Calculated properties

A neutral vacancy on the nitrogen sublattice (VN) in NbTaCN in R3m (cell size N_atoms = 28) was studied in LDA, where its mean density of states in a window of roughly ±0.4 eV centred on EF equals 0.321 states/eV per atom.